Relaxed structures from a DFT study of the aqueous cleavage of the Ge-Si bond of Ge(SiH3)(OH)F-SiH3 (a cluster model of SiGe) by water; 3 further explicit waters

They can include metastable forms and fragments. Learned potentials proposed many of the starting structures.

The reactants' complex (1 F, 1 Ge, 15 H, 5 O and 2 Si atoms, singlet), relaxed in B3LYP-D4 in a continuum of water:
24
pbc="F F F"
O 0.278 -1.003 -0.771
Ge -1.152 -0.916 0.329
F -1.187 0.869 0.765
Si -3.075 -1.191 -1.086
Si -0.708 -1.954 2.458
O 1.406 1.863 1.276
O 1.762 2.983 -1.22
O 2.537 -0.541 0.647
O 0.446 1.023 -2.615
H 2.199 0.331 0.978
H -3.109 -2.592 -1.571
H -4.292 -0.885 -0.298
H -2.933 -0.248 -2.221
H -0.403 -3.386 2.232
H -1.916 -1.807 3.306
H 0.449 -1.262 3.074
H 1.576 2.319 0.415
H 0.47 1.594 1.215
H 2.685 2.965 -1.516
H 1.304 2.295 -1.766
H 1.137 -0.928 -0.273
H 2.638 -1.093 1.437
H -0.463 1.287 -2.823
H 0.353 0.277 -1.972

The products' complex (1 F, 1 Ge, 15 H, 5 O and 2 Si atoms, singlet), relaxed in B3LYP-D4 in a continuum of water:
24
pbc="F F F"
O -1.755 -0.707 0.151
Ge -0.119 -1.337 0.429
F 0.22 -2.266 -1.101
Si 0.07 -2.824 2.289
Si -0.244 2.201 2.517
O 0.857 1.398 -1.906
O 1.116 -0.059 0.399
O 1.061 -0.881 -3.363
O -1.846 1.43 -1.512
H 1.229 2.365 2.549
H 1.438 -3.388 2.256
H -0.162 -2.029 3.515
H -0.957 -3.874 2.116
H -0.856 3.168 3.466
H -0.608 0.826 2.932
H -0.756 2.474 1.154
H 1.437 2.129 -2.169
H 0.81 -1.468 -2.621
H 1.049 0.541 -0.386
H 1.028 0.655 -2.541
H 1.954 -1.163 -3.614
H -1.795 0.07 -0.473
H -2.283 1.215 -2.35
H -0.889 1.524 -1.737

An intermediate (1 F, 1 Ge, 15 H, 5 O and 2 Si atoms, singlet), relaxed in B3LYP-D4 in a continuum of water:
24
pbc="F F F"
O -1.356 0.622 0.042
Ge 0.849 0.126 1.164
F 2.443 -0.413 1.95
Si 1.663 2.031 -0.054
Si -0.641 0.063 3.045
O 0.791 -0.975 -2.613
O -1.916 -2.126 -0.206
O 0.714 -1.382 0.106
O -0.906 1.165 -2.6
H 1.386 -2.032 0.373
H 2.761 2.635 0.74
H 2.186 1.572 -1.364
H 0.579 3.021 -0.25
H 0.104 -0.37 4.252
H -1.738 -0.893 2.758
H -1.193 1.423 3.26
H -0.263 0.419 -2.71
H 0.389 -1.753 -3.028
H -2.274 -2.524 0.602
H -0.945 -2.059 -0.05
H -1.778 -0.261 -0.041
H 0.781 -1.167 -1.643
H -0.413 1.966 -2.837
H -1.224 0.912 -0.896

An intermediate (1 F, 1 Ge, 15 H, 5 O and 2 Si atoms, singlet), relaxed in B3LYP-D4 in a continuum of water:
24
pbc="F F F"
O 0.01 1.549 -0.39
Ge -0.811 0 -1.057
F 0.474 0.289 -2.627
Si 0.41 -2.025 -0.698
Si -2.525 0.442 -2.67
O 1.188 1.239 1.814
O 3.441 -0.03 1.464
O -0.53 -0.358 2.784
O -1.887 -0.142 0.554
H 0.625 1.854 -1.078
H 1.85 -1.697 -0.525
H -0.051 -2.78 0.497
H 0.27 -2.9 -1.891
H -2.489 -0.607 -3.723
H -2.273 1.762 -3.304
H -3.885 0.456 -2.067
H 2.065 0.753 1.662
H 0.739 1.397 0.88
H 3.369 -0.65 0.719
H 4.172 0.563 1.226
H -1.042 0.009 3.521
H 0.543 0.595 2.304
H -2.53 0.579 0.632
H -1.131 -0.302 1.972

An intermediate (1 F, 1 Ge, 15 H, 5 O and 2 Si atoms, singlet), relaxed in B3LYP-D4 in a continuum of water:
24
pbc="F F F"
O 1.742 1.853 0.155
Ge 0.482 1.389 -1.062
F 0.184 2.951 -1.876
Si 1.029 -0.338 -2.63
Si -2.124 -1.828 -0.741
O 1.333 0.512 2.349
O 0.608 -1.693 1.291
O -0.887 1.734 2.617
O -0.978 1.21 -0.056
H 2.639 1.915 -0.214
H 2.088 0.206 -3.512
H 1.514 -1.486 -1.838
H -0.207 -0.645 -3.38
H -1.522 -3.039 -1.437
H -3.041 -1.368 -1.863
H -3.157 -2.55 0.11
H 1.063 -0.404 1.948
H 1.639 1.049 1.548
H 1.297 -2.046 0.704
H -0.171 -1.526 0.695
H -1.599 1.261 3.075
H 0.446 0.969 2.607
H -1.313 0.259 -0.137
H -1.064 1.615 1.649
